Within PET-OMat-S (machine-learned potential), AlGaInSb3 [Imm2, #44] (biaxial ε∥ = +2%, (100) plane) is found to have a lowest q = 0 optical phonon frequency ν_opt (minus sign if imaginary) of 44.04 cm-1.
Within EAM (force field), L10 AuCu [P4/mmm] (+1% biaxial strain in the (001) plane) is found to have a lowest q = 0 optical phonon frequency ν_opt (minus sign if imaginary) of 144.6 cm-1.